Computed values

r²SCAN+rVV10 gives a surface Hf atom (bonded to 5 O and H, and to C of the adsorbate; 0.8 Å below the adsorbate-free surface's top heavy atom) beside intact adsorbed GaEt3 on bare monoclinic-phase HfO$_{2}$ (001) substrate (at a coverage of 0.95/nm²) (remark: the surface is metastable, as it has a lower form) a shortest Hf–O bond of 1.98 angstrom, a Hf-O bond length (max) of 2.38 angstrom, a Hf-H bond distance of 2.25 angstrom and a Hf(surface)-C(adsorbate) bond distance of 2.53 angstrom.